gaseous Mo(CO)4(N2), name: tetracarbonyl(dinitrogen)molybdenum | binary-encounter-Bethe (BEB) theory on G0W0 levels//ωB97X-D3(BJ) (remark: not checked against measurements) | peak value of the total electron ionisation cross-section Q<sub>ion</sub> 21.3 Å² | electron impact energy at maximum σ<sub>ion</sub> 86 eV